First-principles data

* CuGaI4 (I-42m): r2SCAN+rVV10 theoretical band gap 1.79 eV
* Fe2HfAl intermetallic (Fm-3m, No. 225): r²SCAN net moment 0.00 μB/atom
* magnesium beryllium phosphide MgBe2P2 (P-3m1, No. 164): diffusion Monte Carlo on cohesion (with LDA's fixed nodes) cohesive energy by diffusion Monte Carlo 3.53 eV per atom
* EuNbO2N (Pmc2_1, No. 26): r²SCAN net moment 0.00 μB/atom
* LaWO3 (Pnma): r²SCAN largest atomic moment 1.10 μB, magnetisation 0.00 T, lead of parallel spins over the best other order -342 meV per magnetic atom
* potassium chromium oxide KCrO2 (Fd-3m, No. 227): r²SCAN density 4.31 g/cm³, energy above competing phases 168 meV/atom, cohesive energy 4.49 eV/atom
* rubidium iridium germanide RbIr2Ge2 (I4/mmm, No. 139): r²SCAN volume 22.6 Å³/atom
* WRe intermetallic (Pm-3m, No. 221): PBE net moment 0.00 μB/atom
* magnesium chromium hydride Mg2CrH8 (I-42m, No. 121): r²SCAN net moment 0.00 μB/atom
* LaRh2Be2 intermetallic (I4/mmm, No. 139): r2SCAN+rVV10 net moment 0.00 μB/atom
* CsZrSe2 (R-3m): r2SCAN+rVV10 volume 27.9 Å³/atom
* nickel thorium sulfide NiThS (P6_3/mmc, No. 194): r²SCAN energy of formation -1.26 eV/atom
* BaGe2S5 (Cm, No. 8): r²SCAN energy of formation -0.96 eV/atom
* PrMnCo4 intermetallic (Cmmm, No. 65): r²SCAN (remark: 4f moments left out) net moment 1.65 μB/atom
* Li4Ca3Si2N6 (C2/m, No. 12): r²SCAN net moment 0.00 μB/atom
* Sc5Ni3C6 (Pmm2): r²SCAN density 4.63 g/cm³, energy above competing phases 73 meV/atom, cohesive energy 6.16 eV/atom, states at Fermi level 0.55 per eV per atom
* claudetite I (As2O3): r2SCAN+rVV10 shear modulus 16 GPa, Young's modulus 38 GPa; vs lab value: As2O3 (amorphous): shear modulus = 4.5 GPa, Young's modulus = 11.9 GPa
* Zr6Ti7B16 (Immm): r²SCAN net moment 0.00 μB/atom
* Li8UP (Cmcm): r²SCAN energy of formation -0.20 eV/atom
* CoRh intermetallic (Pmma, No. 51): PBEsol largest atomic moment 1.69 μB, magnetisation 0.00 T, size of the spin polarisation at Fermi level 0.0 %, lead of parallel spins over the best other order -14 meV per magnetic atom
* Pb2Cu2OF6 (P1, No. 1): r²SCAN density 6.93 g/cm³, cohesive energy 3.84 eV/atom
* ordered Hf0.5Zr0.5N (P6_3/mmc, No. 194), no spin: r²SCAN density 10.40 g/cm³, cohesive energy 7.38 eV/atom, states at Fermi level 0.06 per eV per atom
* La2HgThO6 (R-3m): HSE06 theoretical band gap 3.54 eV
* Zn3Te2I2 (Fmm2, No. 42): r2SCAN+rVV10 density 5.34 g/cm³, energy above competing phases 80 meV/atom, cohesive energy 2.37 eV/atom